First-principles data

Within r2SCAN+rVV10, a neutral Se vacancy in Ge4SeS3 (P-1) (Se-rich) is found to have a formation energy without structural relaxation of 2.82 eV and a Δμ_tot of 0.0 μB.
monoclinic PbLiRbSe2 (C2/m, monoclinic) was studied in HSE06, where its computed electronic band gap of a single layer equals 2.54 eV.
Within r2SCAN+U, the (001) surface of Ca2MoO4 (Pbca) (ending in O over Ca, from the bulk band edges) is found to have an EA of 1.5 eV.
Neutral V_W in epsilon-Fe2N-type ditungsten carbide (at the W-rich extreme) was studied in r²SCAN, where its formation energy without structural relaxation equals 2.00 eV and its Δμ_tot equals 0.0 μB.